At the MACE-MPA-0 (machine-learned potential) level, a (100)-oriented surface of dimanganese antimonide in No. 129 (7.7 Å thick film) (remark: not the ground state) shows an E_surf of 1.00 J m-2.

According to GGA-PBE, the (001) surface of Pt in Fm-3m (15.9 Å film) has an E_surf of 1.87 J m-2. Measurements on Pt (Fm-3m) find a mean surface energy of 2.28 J/m² (solid at melting point).